Calculations on a single Mo adatom at an A step (with a square microfacet) of fcc Co(111) with transition-state theory on r2SCAN+rVV10 with RPBE's prefactor (remark: this method missed its lab check on barriers; the adatom is metastable, as it's lower once it enters or rearranges the surface; functionals disagree on its spin) yield a rate per path of hopping along the step's foot (25 °C) of 2.7e+08 s⁻¹, a rate per path of hopping along the step's foot (100 °C) of 1.7e+09 s⁻¹, a rate per path of hopping along the step's foot (250 °C) of 1.4e+10 s⁻¹ and a rate per path of hopping along the step's foot (400 °C) of 4.4e+10 s⁻¹.
Calculations on nickel at the symmetric [-111] tilt boundary Σ7 (321) of fcc copper (substituting for Cu, 1.05 solute atoms per nm²) with PBEsol + Landauer transport (remark: the same calculation in r2SCAN missed its lab check on pure metals' clean boundaries; the solute hardly binds there; the solute's site lies off the boundary plane; may not be converged) yield a specific resistance added to the clean boundary's of 0.012 fΩ m², a specific resistance of 0.167 fΩ m², a mean electron reflection probability of 16.1 % and a Landauer conductance per area of 0.9614 ×10¹⁵ S/m².
Calculations on vacancy-assisted Cr migration in molybdenum monocarbide in No. 187 (on Mo's site, paired with a vacancy of Mo) with RPBE on r2SCAN geometries (remark: not checked against measurements; activation energies built on it missed their lab check) yield a migration barrier (within the (001) plane) of 2.94 eV, a upper bound on the migration barrier (in all three dimensions) of 3.25 eV and a top of the highest hop in which the guest moves (above the lowest guest-vacancy pair) of 2.54 eV.
Calculations on the gas-phase formation of W(OH)2F4 and HF from W(OH)F5 and H2O by protonolysis with ωB97X-D3(BJ) yield a W-F distance (reacting bond in the first reactant) of 1.85 Å, a W-F Mayer bond order (reacting bond in the first reactant) of 1.04, a Hirshfeld charge on the W in the first reactant of 0.96 e, a H-O distance (reacting bond in the second reactant) of 0.96 Å and a H-O Mayer bond order (reacting bond in the second reactant) of 1.00.
With HSE06, we obtain for the Mn_Zr defect in monoclinic zirconia (charge -1, spin 2, about C1 symmetry, nucleus: Zr with 7 O at 2.05 to 2.28 Å, 3.13 Å from the atom with the most spin) (remark: not checked against measurements) a quadrupole coupling eQVzz/h of ⁹¹Zr of -24.5 MHz and a field-gradient asymmetry η of 0.29.
With r²SCAN, we obtain for a Ga atom (bonded to 4 O; 3.45 Å from the defect) at an O vacancy holding two H (charge 0; as two H on metals; the missing O was bonded to 3 Ga; nearest metals Ga at 1.7 Å, Ga at 1.9 Å, Ga at 2.1 Å, Zn at 2.9 Å and Ga at 3.0 Å) in amorphous Ga-Zn oxide (Ga:Zn = 5:1) (remark: not checked against measurements; a learned potential made the glass; with the core hole its sign may differ) an initial-state Ga 1s binding-energy shift (relative to its element's mean in the defect-free film) of 0.37 eV and an initial-state Ga 1s binding-energy shift (relative to the same atom without the defect) of -0.15 eV.
With PBEsol ΔSCF on r2SCAN+rVV10 geometries, we obtain for a C atom (bonded to H and C, and to 2 Ru of the surface; one of 2 alike) of intact adsorbed C2H2 on 0.25 ML O(hcp)/Ru(0001)-(2×2) (coverage 0.99 per nm²) (remark: not checked against measurements) a core-level C 1s binding-energy shift (relative to C bonded to H and C in gaseous C2H2, after adding the adsorbate-free surface's work function) of -2.56 eV.
With detailed balance with unit sticking on optB88-vdW//rev-vdW-DF2, we obtain for Al(N(CH3)2)2F adsorbed on Al-terminated D023-ZrAl3(110) (remark: the same calculation in rev-vdW-DF2 missed its lab check on binding energies) a log10 of the desorption rate constant in s⁻¹ (200 °C) of -12.5, a log10 of the desorption rate constant in s⁻¹ (300 °C) of -6.9 and a log10 of the desorption rate constant in s⁻¹ (400 °C) of -3.0.
Calculations on the v_Si defect in zircon-type ZrSiO4 (net spin 1 μB at charge -1 and 0 μB at charge -2, in a metastable form at charge -2) with HSE06 + one-dimensional multiphonon theory (remark: one charge is never the lowest (negative U); one vibration describes it poorly; from an extrapolated curve; other routes probably dominate; such values missed their lab check badly, and real capture can be far faster) yield a direct multiphonon capture cross-section at 300 K (hole capture at charge -2) of 3.4e-21 cm², a direct multiphonon capture cross-section at 150 K (hole capture at charge -2) of 1.8e-21 cm², a direct multiphonon capture cross-section at 450 K (hole capture at charge -2) of 9.7e-21 cm², a direct multiphonon capture coefficient at 300 K (hole capture at charge -2) of 2e-14 cm³/s and an activation energy of the capture cross-section near 300 K (hole capture at charge -2) of 0.05 eV.
Calculations on the W_C defect in 4H-silicon carbide (4H polytype, hexagonal (h) C site, charge +2, W relaxed off the site, like an interstitial beside a vacancy, no free-carrier scattering, 1e20 defects/cm³, averaged over directions) with HSE06 (partly with r2SCAN force constants) + T-matrix and Boltzmann transport (remark: the same calculation in r2SCAN missed its lab check on dopants that give free carriers; the defect's scattering is probably a little low; from a small supercell, whose images affect the defect strongly) yield a lattice thermal conductivity at 300 K (with only the defect's force-constant change) of 158 W/(m K).
Calculations on He trapped at a vacancy of W in WC in P-6m2 (He next to 6 C and 8 W, including the vacancy's formation, He taken from He gas, removed W referred to the pure element) with r²SCAN (remark: not checked against measurements) yield a solution energy (without zero-point energy) of 7.88 eV and a solution energy (with zero-point energy) of 7.99 eV.
With LAK on r2SCAN geometries, we obtain for a Ga atom (bonded to 4 O; 2.43 Å from the defect) at interstitial H (charge +1; as a hydroxyl; nearest metals Zn at 2.2 Å, Zn at 2.4 Å, Ga at 2.4 Å, In at 2.7 Å and Zn at 2.8 Å) in amorphous indium gallium zinc oxide with an atomic ratio of In:Ga:Zn = 1:3:6 (remark: such values missed their lab check; a learned potential made the glass) a quadrupole coupling C_Q of ⁷¹Ga of 9.4 MHz.
With r²SCAN, we obtain for the O atom (of those within 4 Å) whose 1s level changes most at an O vacancy (charge +2) in glassy InGaZnO4 (remark: such values missed their lab check; a learned potential made the glass; some sites include a lasting rearrangement of the glass) a size of the quadrupole coupling C_Q of ¹⁷O (mean over the 3 sites where it's bonded to 3 In) of 5.61 MHz, a size of the quadrupole coupling C_Q of ¹⁷O (mean over the 7 sites where it's bonded to 1 In and 2 Ga) of 5.34 MHz and a size of the quadrupole coupling C_Q of ¹⁷O (mean over the 8 sites where it's bonded to 1 In, 1 Ga and 1 Zn) of 5.06 MHz.
Calculations on the ligand transfer O* + COF2 → O-COF* + F*, which hands F to a top Sn atom (originally bonded to 5 O) on bare rutile SnO2(110) (1.29 nm² cell) with HSE06-D3(BJ)//r2SCAN+rVV10 (remark: not checked against measurements; sensitive to the slab's thickness) yield an adsorption energy before reaction (negative if bound) of -1.64 eV and a reaction energy (from the separated reactants to the product) of -2.49 eV.
With r²SCAN, we obtain for SiO2 in P41212 (α-cristobalite structure, in tension along [001], other stresses relaxed) a transverse strain (perpendicular to the load and to [100], at 1% tensile strain) of 0.2 % and a transverse strain (perpendicular to the load and to [100], at 2.5% tensile strain) of 0.3 %.
Calculations on the recoil ejection of TiF from the surface of initially clean TiN(100) with 22.4 F atoms added per nm² (kick along the outward normal to the group TiF as a whole, which has 5 Ti-N bonds to the surface and whose Ti lies 1.77 Å below the highest atom, 0.71 nm² cell at 0 K) with r2SCAN+rVV10 on r2SCAN geometries (remark: not checked against measurements) yield a frozen-atom removal energy (to take neutral TiF far away with every atom frozen) of 10.25 eV.